{"compound": "Ti5Ge3", "space_group": "P63/mcm", "method": "DFT-PBE", "density of states N(E) averaged over approximately EF ± 0.4 eV [states/eV per atom]": 0.733}
{"compound": "Zr3HfSe8", "space_group": "P-3m1", "system": "sheet, thickness of 3 layers", "method": "PBE+D3(BJ)", "cleavage energy [J/m^2]": 0.47}
{"compound": "TiZrCa2O6", "space_group": "C2/m", "method": "DFT-r2SCAN", "atomic volume [Å³ per atom]": 12.2}
{"compound": "TiGeSi2N4O2", "space_group": "P1", "method": "DFT (LDA)", "average electron effective mass [m_0]": 1.92}
{"compound": "A15 SnV3", "method": "DFT-PBE", "remark": "doubtful", "density of states N(E) averaged over approximately EF ± 0.4 eV [states/eV per atom]": 1.224}
{"compound": "Ti3SrBa2O9", "space_group": "Amm2", "system": "V(Ti)^{0} (site 1 of 3), relative to the pure elements, supercell of 30 atoms", "method": "DFT-PBE", "remark": "doubtful: it includes the strain energy of another functional's geometry", "E_f [eV]": 14.39}
{"compound": "β-Zn2BaP2", "system": "As(P), 1 out of 10", "method": "DFT-r2SCAN", "remark": "doubtful: the average over energy may be far from the value at the Fermi level itself, and can even change the other way", "density of states N(E) averaged over approximately EF ± 0.4 eV [states/eV per atom]": 0.043}
{"compound": "NaK4Cl5", "space_group": "Immm", "system": "(0 1 0) slab, 6.2 Å thick", "method": "DFT (LDA)", "calculated energy gap [eV]": 4.77}
{"compound": "BiSbSeTe2", "system": "sheet", "method": "DFT-HSE06", "ionization potential (IP) [eV]": 5.51}
{"compound": "Al2GaAsSb2", "space_group": "Imm2", "system": "(0 1 0) slab, 12.7 Å thick", "method": "rSCAN", "electron affinity [eV]": 4.34}
{"compound": "SnBaF6", "space_group": "R-3", "system": "(11-20) slab, 11.4 Å thick", "method": "HSEsol", "ionization potential (IP) [eV]": 10.99}
{"compound": "fct PtCo", "system": "(1 1 0) slab, 11.3 Å thick", "method": "DFT-PBEsol", "density of states N(E) averaged over approximately EF ± 0.2 eV [states/eV per atom]": 1.281, "highest spin magnetic moment among all atomic sites [μB]": 1.994}
{"compound": "TiS", "space_group": "P-6m2", "system": "(11-20) slab, 6.5 Å thick", "method": "DFT (LDA)", "surface energy γ [J/m^2]": 2.18}
{"compound": "Nb", "system": "(111) film, t ≈ 8 Å, outermost Nb atoms replaced with Mo", "method": "DFT-r2SCAN", "density of states N(E) averaged over approximately EF ± 0.2 eV [states/eV per atom]": 0.936}
{"compound": "GeSc2SeTe3", "space_group": "Imm2", "system": "(1 0 0) slab, 11.6 Å thick", "method": "DFT (LDA)", "ionization potential (IP) [eV]": 5.13}
{"compound": "Al2InSc2N5", "space_group": "R3m", "method": "DFT-PBEsol", "calculated largest spacing between adjacent energy levels near the Fermi level [eV]": 0.822, "calculated energy gap between occupied and unoccupied states [eV]": 0.822}
{"compound": "Si3Ge3N8", "space_group": "C2", "method": "DFT (LDA)", "formation energy per atom [eV/atom]": -0.92}
{"compound": "ZnPdBe4", "space_group": "F-43m", "system": "In(Zn), 1 out of 4", "method": "DFT-PBE", "energy of substitution [eV]": 1.03}
{"compound": "2H-WSSe", "space_group": "P63mc", "system": "sheet, 1 layer", "method": "r2SCAN+D3(BJ)", "remark": "doubtful", "electron affinity [eV]": 3.43}
{"compound": "rock salt LiCl", "space_group": "Fm-3m", "system": "(1 1 0) slab, 7.2 Å thick", "method": "MS2", "calculated direct band gap [eV]": 5.682, "experimental value": "bulk LiCl (rock salt, Fm-3m): band gap = 9.4 eV (mostly low-temperature values)"}
{"compound": "rock salt ScS", "system": "(1 1 0) slab, 5.5 Å thick", "method": "DFT-r2SCAN", "surface energy γ [J/m^2]": 1.10}
{"compound": "MgZnGe2O6", "space_group": "R3", "system": "neutral Mg interstitial, 40-atom cell, from the pure elements", "method": "DFT-PBE", "remark": "doubtful: it includes the strain energy of another functional's geometry", "E_f [eV]": 2.50}
{"compound": "Al4P2AsSb", "space_group": "R3m", "system": "(11-20) surface, 4.1 Å film", "method": "DFT-PBE", "surface energy γ [J/m^2]": 0.52}
{"compound": "WS2", "system": "V(W)^{0} in a sheet, 36-site supercell", "method": "DFT-HSE06", "electron affinity [eV]": 5.26}
{"compound": "Hf4Se5S3", "system": "sheet", "method": "DFT-PBEsol", "formation energy per atom [eV/atom]": -1.42}
{"compound": "BeZn2S2Te", "space_group": "Imm2", "system": "(010) surface, 7.8 Å film", "method": "DFT-r2SCAN", "calculated energy gap [eV]": 1.93}
{"compound": "HfZrCN", "space_group": "R3m", "system": "(11-20) surface, 4.9 Å film", "method": "DFT-PBEsol", "work function φ [eV]": 3.44}
{"compound": "InHF2", "space_group": "P4/mmm", "system": "H(i)^{0}, 32-site supercell", "method": "DFT-PBE", "calculated largest spacing between adjacent energy levels near the Fermi level [eV]": 0.964, "calculated energy gap between occupied and unoccupied states [eV]": 0.964}
{"compound": "CuCo2", "space_group": "P-3m1", "system": "(11-20) slab, 6.2 Å thick", "method": "DFT-PBEsol", "surface energy γ [J/m^2]": 2.55}
{"compound": "alpha-cristobalite SiO2", "space_group": "P43212", "system": "(001) surface, 8.8 Å film", "method": "DFT-PBEsol", "ionization potential (IP) [eV]": 8.07, "experimental value": "SiO2 (amorphous): ionisation energy = 9.4 eV"}
{"compound": "Ni2CoS4", "space_group": "I41/amd", "method": "DFT-PBE", "density of states N(E) averaged over approximately EF ± 0.4 eV [states/eV per atom]": 0.512}
{"compound": "wurtzite GaP", "system": "(11-20) slab, 3.9 Å thick", "method": "DFT-PBEsol", "surface energy γ [J/m^2]": 0.66, "experimental value": "GaP (F-43m): surface energy = 0.94 J/m² ((110) face, fracture energy, fracture experiments)"}